DD-PBE0 on HSE06 geometries predicts that Ca on Al's site next to Ge on Al's site in wurtzite AlN in P63mc (charge +1, spin 1/2, about C1 symmetry, nucleus: Al with 4 N at 1.86 to 1.90 Å, 1.9 Å from the atom with the most spin, the lower in isotropic coupling's size of 2 such) has an aluminum-27 nuclear quadrupole coupling eQV_zz/h of 6.42 MHz and a local spin population from Voronoi analysis of -0.004 electrons. PBEsol on HSE06 geometries predicts that Ca on Al's site next to Y on Al's site in α-Al2O3 in R-3c (charge 0, spin 1/2, about C1 symmetry, nucleus: Al with 6 O at 1.81 to 1.98 Å, 1.96 Å from the atom with the most spin) (remark: the sign means little, as η is near 1) has an aluminum-27 nuclear quadrupole coupling eQV_zz/h of 3.68 MHz.